one molybdenum atom incorporated on the tungsten sublattice of tetragonal WSi2 at 3.1 Å below the silicon-terminated (112) face by BEEF-vdW on rescaled rev-vdW-DF2 geometries (remark: the same calculation in rev-vdW-DF2 missed its lab check on pure metals) → substitutional energy of Mo at the W site (μ_Mo and μ_W from the pure solids) -0.50 eV, segregation energy E_seg with respect to the same type of site at a depth of 5.1 Å (negative if this site is favoured) -0.01 eV
O substituting for one Ru atom 2.3 Å beneath the stepped Ru(10-15) surface, off-site relaxation of O by BEEF-vdW on rescaled rev-vdW-DF2 geometries (remark: the same calculation in rev-vdW-DF2 missed its lab check on pure metals; metastable, as the impurity lies over 1 eV lower away from the site) → substitution energy of O for Ru (O referenced to gas-phase H2O minus H2, Ru to solid Ru) 3.37 eV, segregation energy E_seg with respect to the same type of site at a depth of 3.9 Å (negative if this site is favoured) -0.34 eV
Ta-site Cu in amorphous TaB2, site-averaged by PBEsol on r²SCAN geometries (remark: not checked against measurements; a learned potential made the glass) → substitution energy with bulk Cu and bulk Ta as reference states 2.15 eV
I substituting for one Rh atom at a depth of 1.8 Å in Rh(100) by RPBE on rescaled rev-vdW-DF2 geometries (remark: the same calculation in rev-vdW-DF2 missed its lab check on pure metals; metastable, as the impurity lies over 1 eV lower away from the site) → energy to replace one rhodium atom with iodine, referred to gaseous HI less half a molecule of H2 and to solid rhodium 2.40 eV, segregation energy E_seg with respect to the same type of site at a depth of 3.7 Å (negative if this site is favoured) -0.36 eV
substitutional As on one Al site 1.1 Å below the Al-terminated Al3Ta(110) surface by rev-vdW-DF2 (remark: this method missed its lab check on pure metals) → substitution energy E_sub with AsH3 gas minus 3/2 H2 as the As reservoir and solid Al as the Al reservoir -0.34 eV, segregation energy E_seg with respect to the same type of site at a depth of 4.0 Å (negative if this site is favoured) -0.41 eV
Hf in place of one Rh atom 0.8 Å below the Si-terminated MnP-type RhSi(011) surface, axes b < a < c by BEEF-vdW on rescaled rev-vdW-DF2 geometries (remark: the same calculation in rev-vdW-DF2 missed its lab check on pure metals; metastable, as a structure with a displaced host atom lies lower) → substitutional energy of Hf at the Rh site (μ_Hf and μ_Rh from the pure solids) 1.49 eV, segregation energy E_seg with respect to the same type of site at a depth of 3.3 Å (negative if this site is favoured) 0.36 eV
S in place of one Ir atom in the top plane of the stepped Ir(211) surface, S relaxes off the site by RPBE on rescaled rev-vdW-DF2 geometries (remark: the same calculation in rev-vdW-DF2 missed its lab check on pure metals) → substitution energy of S for Ir (S referenced to gas-phase H2S minus H2, Ir to solid Ir) -1.21 eV, segregation energy E_seg with respect to the same type of site at a depth of 4.6 Å (negative if this site is favoured) -4.14 eV
stepped Mo(321) with one top-plane Mo atom replaced by N, off-site relaxation of N by BEEF-vdW on rescaled rev-vdW-DF2 geometries (remark: the same calculation in rev-vdW-DF2 missed its lab check on pure metals; metastable, as the impurity lies lower away from the site) → substitution energy E_sub with NH3 gas minus 3/2 H2 as the N reservoir and solid Mo as the Mo reservoir -0.27 eV, segregation energy E_seg with respect to the same type of site at a depth of 4.0 Å (negative if this site is favoured) -2.87 eV
substitutional Br on one Al site 4.0 Å below the Al-terminated Al3Ti(110) surface by rev-vdW-DF2 (remark: this method missed its lab check on pure metals) → energy to replace one aluminum atom with bromine, referred to gaseous HBr less half a molecule of H2 and to solid aluminum 1.61 eV
one Sn atom filling a single Mo vacancy 4.1 Å beneath the Si-terminated (110) facet of Mo3Si by r²SCAN+rVV10 on rescaled rev-vdW-DF2 geometries (remark: the same calculation in rev-vdW-DF2 missed its lab check on pure metals) → formation energy of substitutional Sn on the Mo site (relative to bulk solid α-Sn and Mo) 2.95 eV
one chlorine atom incorporated on the molybdenum sublattice of tetragonal MoSi2 at 3.1 Å below the silicon-terminated (112) face, off-site relaxation of Cl by RPBE on rescaled rev-vdW-DF2 geometries (remark: the same calculation in rev-vdW-DF2 missed its lab check on pure metals) → energy to replace one molybdenum atom with chlorine, referred to gaseous HCl less half a molecule of H2 and to solid molybdenum 6.10 eV, segregation energy E_seg with respect to the same type of site at a depth of 5.0 Å (negative if this site is favoured) -0.96 eV
single Al-for-Cu substitution in the uppermost atomic plane of Cu(100) by r²SCAN+rVV10 on rescaled rev-vdW-DF2 geometries (remark: the same calculation in rev-vdW-DF2 missed its lab check on pure metals) → substitutional energy of Al at the Cu site (μ_Al and μ_Cu from the pure solids) -0.80 eV, segregation energy E_seg with respect to the same type of site at a depth of 5.4 Å (negative if this site is favoured) -0.08 eV
Ag in place of one Si atom 2.1 Å below the Ru/Si-terminated CsCl-type RuSi(110) surface by RPBE on rescaled rev-vdW-DF2 geometries (remark: the same calculation in rev-vdW-DF2 missed its lab check on pure metals) → substitutional energy of Ag at the Si site (μ_Ag and μ_Si from the pure solids) 3.15 eV, segregation energy E_seg with respect to the same type of site at a depth of 4.2 Å (negative if this site is favoured) 0.21 eV
one Ti atom filling a single Nb vacancy 3.3 Å beneath the Si-terminated (10-12) facet of NbSi2 by RPBE on rescaled rev-vdW-DF2 geometries (remark: the same calculation in rev-vdW-DF2 missed its lab check on pure metals) → substitutional energy of Ti at the Nb site (μ_Ti and μ_Nb from the pure solids) 0.01 eV, segregation energy E_seg with respect to the same type of site at a depth of 4.1 Å (negative if this site is favoured) -0.11 eV
one phosphorus atom incorporated on the silicon sublattice of NiSi at 0.3 Å below the Ni/Si-terminated (111) face, shortest axis b, longest axis c by BEEF-vdW on rescaled rev-vdW-DF2 geometries (remark: the same calculation in rev-vdW-DF2 missed its lab check on pure metals) → substitution energy E_sub with PH3 gas minus 3/2 H2 as the P reservoir and solid Si as the Si reservoir -0.47 eV, segregation energy E_seg with respect to the same type of site at a depth of 4.9 Å (negative if this site is favoured) -0.48 eV
single Ru_Al defect in the first atomic layer of Al3Sc(111) (Al/Sc termination), off-site relaxation of Ru by r²SCAN+rVV10 on rescaled rev-vdW-DF2 geometries (remark: the same calculation in rev-vdW-DF2 missed its lab check on pure metals) → substitutional energy of Ru at the Al site (μ_Ru and μ_Al from the pure solids) 0.12 eV, segregation energy E_seg with respect to the same type of site at a depth of 4.9 Å (negative if this site is favoured) 0.26 eV